Calculated properties

WCo2B4 (space group Immm) / DFT-r2SCAN / elastic constant (C11): 605 GPa / elastic constant (C12): 199 GPa / elastic constant (C13): 188 GPa / elastic constant (C22): 578 GPa / elastic constant (C23): 186 GPa / elastic constant (C33): 669 GPa